Formula, Space group, Case, Theory, Remark, Result
C dangling bond with three Si neighbors and an added F atom near the 4H-SiC(11-20)/SiO2 interface, -, "depth 0.9 Å in 4H-SiC, interface 2", r²SCAN, "one site in one model; the site was built around H, so may be tight; a lower structure may be missing; the passivant doesn't stay bonded at the defect; the defect moves or rebonds away from this site; its rebonding leaves an atom further out short of a bond; its depth differs with its charge; not checked against measurements", "dissociation energy to interstitial F 5.7 Å inside the 4H-SiC, Fermi level at the bottom of the 4H-SiC conduction band 2.47 eV"
Al substituting for Mo at the coincidence interface of tetragonal MoSi2(110) with Si-terminated 3C-SiC(111), -, "one solute atom per 0.71 nm², matched at 4:9 surface cells, rotated by 0.1°, SiC strained by -2% and -2.3%", RPBE, "not checked against measurements; an idealized interface, with no sites tried inside the SiC", "segregation energy at the most stable site, relative to a substitutional site in bulk MoSi2 (negative = favorable segregation) -2.13 eV"
Mo(PF3)6* → Mo(PF3)5* + PF3* on Si-terminated Mo5Si3(110), -, -, rev-vdW-DF2, this method puts whole depositions too far uphill, energy of reaction with all species adsorbed separately -0.85 eV
bare ZnO(10-10) in the wurtzite structure, -, "ordered monolayer of the phosphonic acid C2H7O3P (R-PO(OH)2 → RPO3H* + H*, R = ethyl, H* on a surface anion)", rev-vdW-DF2, "not checked against measurements; a small difference, which magnifies errors; at one density or more, protons moved, so the layer isn't quite the equation's product", reaction energy per additional molecule as coverage goes from 2.39 to 2.98 nm⁻² (negative if favourable) -3.4 eV
gas-phase dissociative ionization e⁻ + RuH(iPr-amd)(CO)2 → Ru(iPr-amd)(CO)2⁺ + H + 2 e⁻, -, "iPr-amd: N,N'-diisopropylacetamidinato", B2GP-PLYP-D3(BJ)//ωB97X-D3(BJ), not checked against measurements; a ground state's spin is unsure, thermodynamic threshold (T = 0 K) 9.83 eV
m-HfO2, -, "interstitial F neighboring Y replacing Hf, charge -2, atom: F with 2 Hf at 2.18 to 2.26 Å, 7 O at 2.32 to 2.78 Å and 1 Y at 2.43 Å, part of the defect", r²SCAN, -, ground-state partial charge on fluorine from Bader analysis -0.80 e
cubic CoSi2, Fm-3m, "Fe in solid solution, Δμi ≤ 0 and vacancy E_f ≥ 0 as the only bounds on the rich limits, no limits from other compounds", RPBE on r2SCAN geometries, not checked against measurements, "Q_int (equilibrium, Co-rich, from the most stable site) 2.72 eV; Q_int (equilibrium, Si-rich, from the most stable site) 2.72 eV"
a-InGaZnO (In:Ga:Zn = 5:1:6), -, "Zn atom (bonded to 4 O; 2.44 Å from the defect) at interstitial H (charge +1; as a hydroxyl; nearest metals Zn at 2.4 Å, Ga at 2.6 Å, Zn at 2.6 Å, Zn at 2.7 Å and In at 2.8 Å)", r²SCAN, "not checked against measurements; a learned potential made the glass; without the cell's charged background, about 0.2 eV higher per unit of positive charge; with the core hole its sign may differ", "initial-state contribution to the Zn 1s binding energy shift from the average over Zn atoms in the defect-free film 0.01 eV; Zn 1s BE shift (initial state only, same atom, defective minus pristine) 0.32 eV"
borophosphosilicate glass with three B and two P to 14 Si (modelled as Si28B6P4O75), -, "reaction P-O + HBr → P-Br + H-O of one molecule with one P-O bond, at one 1.56 Å bond picked as typical, with the attacked P bonded to 4 O, and the leaving O to 1 P and 1 Si at an angle of 143° to the bond, at the transition state", r2SCAN+rVV10, the glass is a bond-switching model, partial charge of the attacked phosphorus from Bader analysis 3.36 e; q_Bader(leaving O) -1.45 e; AIM charge on the bromine atom from the reactant molecule -0.46 e; net Bader charge on the transferring H 0.65 e
InN (P63mc) with S on 6.25% of the N sites (2.0×10²¹ cm⁻³), -, "periodic array of neutral dopants, at the undoped r2SCAN lattice, no spin-orbit coupling", HSE06 on r2SCAN geometries, this method missed its lab check, "c-axis electron conductivity mass of the pristine host under equivalent rigid-band n-type doping 0.496 m_e; m*_opt ⊥ c (undoped host, rigid bands, same n) 0.536 m_e"
"yttrium-substituted HfO2 in the ferroelectric o-phase (Pca21) with a cation doping level of 12.5%, a compensating vacancy concentration of 3.12% of O sites and sequential dopant filling of adjacent (001) cation layers", -, "stress-free Hf28Y4O62 supercell, uniform ferroelectric switching through the tetragonal phase", r2SCAN+rVV10, a more distorted form of the stress-free polar phase is lower, "ferroelectric polarization Ps along c, half of the total reversal 2P_s 40.5 μC cm⁻²; mean anion displacement relative to the cations 0.449 angstrom; path-averaged effective charge of an anion -1.96 e"
SnO2 (P42/mnm) heavily doped with V to 1.1×10²¹ cm⁻³ (4.17% substitution of Sn), -, "periodic dopants in the neutral charge state, lattice vectors of the r2SCAN-relaxed undoped host, spin-orbit effects omitted", LAK on r2SCAN geometries, not checked against measurements; other states lie between the host-like edges, calculated dopant-induced band-gap change ΔEg between host-derived band edges 0.073 eV